Calculated properties

Crystal & System & Theory & Remark & Hf 4f7/2 core-level shift with respect to the substrate line [eV] \\
\hline
pristine monoclinic HfO$_2$(001) & surface Hf atom (bonded to 4 O and H; 0.9 Å below the adsorbate-free surface's top heavy atom) beside intact adsorbed B2H6, adsorbed at a surface density of 0.95 × 10¹⁴ per cm² & HSE06 ΔSCF on r2SCAN+rVV10 geometries & its lab check passed, but had no case like this; the surface is metastable, as it has a lower form; at best metastable, as a reacted form is lower; a bond of the surface opens; less sure for a transition metal in a compound & 0.37 \\